Simulation summary

Compound & Space group & System & Functional & Remark & Result \\
\hline
LaInS$_2$ & R-3m, no. 166 & under 1 GPa & DFT-PBEsol & - & effective mass of electrons 1.07 m0 \\
Li$_3$Sn & Fm-3m, no. 225 & - & DFT (LDA) & - & cell volume per atom 16.5 Å^3/atom \\
Ag$_2$POF$_5$ & Imm2, no. 44 & - & DFT-HSE06 & - & effective mass of electrons 0.60 m0 \\
PdTe$_2$ & P-3m1, no. 164 & under biaxial strain of +1.5% in the (10-10) plane & PBEsol+DMFT & - & highest long-lived on-site d-electron moment in the paramagnetic (PM) phase 0.020 μ_B; largest instantaneous d-shell moment m$_{inst}$ 0.822 μ_B; quasi-particle mass in units of the bare band mass 1.019 \\
Ta4Nb2C3 & P3m1 & - & DFT-HSE06 & without LO-TO splitting & highest optical phonon frequency at Γ 672 1/cm \\
HfZrSnS$_6$ & R-3, no. 148 & - & r2SCAN+rVV10 & - & effective mass of electrons 0.56 m0 \\
ScInPbCl$_6$ & P312, no. 149 & under uniaxial strain of +1% in the [0001] direction & DFT-r2SCAN & - & theoretical band gap 3.19 eV \\
Fe$_3$Co$_2$Ni$_7$ & C2, no. 5 & under biaxial strain of -2% in the (001) plane & DFT-PBEsol & - & density of electronic states g(E) within roughly 0.4 eV on either side of the Fermi level 0.852 states/eV per atom; spin polarization P close to the Fermi level -42.71 %; max. atomic spin moment m$_s$ 2.693 μ_B; strain-induced change in total energy 13.42 meV/atom; direction-averaged in-plane stress σ$_{ip}$ (positive for tension) -10.96 GPa \\
UCoGa$_5$ & P4/mmm, no. 123 & under uniaxial strain of +2% in the [001] direction & MS-B86bl & - & density of electronic states g(E) within roughly 0.2 eV on either side of the Fermi level 0.697 states/eV per atom \\
Mg2GeS4 & Fd-3m & - & DFT-PBEsol & without LO-TO splitting & highest optical phonon frequency at Γ 388 1/cm \\
Fe$_2$Pd$_5$Ni$_2$Si & P4/mmm, no. 123 & - & DFT-PBEsol & - & crystallographic density D$_x$ 10.02 g/cm3; mean nearest-neighbour distance 2.574 angstrom; unit-cell edge length a 2.731 angstrom; c lattice constant 17.53 angstrom; average of the 12 shortest interatomic distances from the Pd site 2.650 angstrom \\
WRu$_2$Zn & Fm-3m, no. 225 & - & HSEsol & - & Hill-averaged Poisson ratio 0.293; longitudinal sound velocity v$_l$ (polycrystalline) 6.064 km s⁻¹; shear sound speed (polycrystalline) 3.282 km s⁻¹; Θ$_D$ (elastic) 456.5 K \\
NiPd7Al8 & Cm & - & DFT-r2SCAN & - & formation energy per atom -0.68 eV/atom \\
C14H4Te12 & P-1 & at 4.5 GPa & r2SCAN+rVV10 & - & cell volume per atom 17.4 Å^3/atom \\
ZnSnAsP & I2$_1$2$_1$2$_1$, no. 24 & under uniaxial strain of +3.6% in the [100] direction & PBEsol+U & - & cell volume per atom 23.7 Å^3/atom \\
montroydite (HgO) & Pnma, no. 62 & - & LMBJ & - & effective mass of electrons 1.17 m0 \\
K$_2$PdF$_3$Cl & Amm2, no. 38 & - & SCAN & - & cell volume per atom 19.4 Å^3/atom \\
Y4AlSb5 & I4/m & - & mBEEF & doubtful: it includes the strain energy of another functional's geometry & formation energy per atom -0.92 eV/atom \\
LiPd$_2$In & Fm-3m, no. 225 & - & RPA@r2SCAN & doubtful: it includes the strain energy of another functional's geometry & formation energy per atom -0.63 eV/atom \\
HgN$_3$ & P2$_1$/c, no. 14 & under 0.5 GPa & HSE06+D3 & - & d$_{max}$ from Hg to its first coordination shell 2.171 angstrom; dilatation ΔV/V -2.630 % \\
Cl & Cmce, no. 64 & under 1.5 GPa & HSE06+D3 & - & theoretical band gap 4.25 eV \\
La$_2$STeH$_2$ & P-3m1, no. 164 & uniaxial [1-100] strain of +3%, laterally clamped & DFT-HSE06 & - & theoretical direct gap E$_g$,dir 2.494 eV; hole effective mass (harmonic mean over directions) 0.675 m0; strain-induced change in total energy 7.456 meV/atom; stress along the uniaxial loading direction (positive for tension) 3.944 GPa \\
VPd$_4$Au$_3$ & Fmmm, no. 69 & -3% (001) biaxial strain, out-of-plane dimension fixed & DFT-r2SCAN & - & net spin moment 0.00 Bohr magnetons per atom \\
CaLiBi & P4/nmm & - & OFR2 & - & cell volume per atom 25.7 Å^3/atom \\